Computed values

Within LDA, a Ge(i)[0] center in Ca3In4Ge2 (space group P31m) (27-atom supercell, referenced to the pure elements) (remark: doubtful: it includes the strain energy of another functional's geometry) is found to have a formation energy of 1.31 eV.